Calculated properties

DFT (PBE) predicts that a (100)-oriented surface of Si₂CGe [No. 31] (d_slab = 6.7 Å) has an electron affinity (EA) of 4.61 eV.